DFT results

Zn segregated at the Σ9 (221)[1-10] symmetric tilt grain boundary in bcc Mo, Γ = 1/0.89 atoms/nm² | RPBE (remark: the same calculation in r2SCAN missed its lab check) | segregation energy from a substitutional site in bulk Mo (negative if bound) (most stable site) -0.82 eV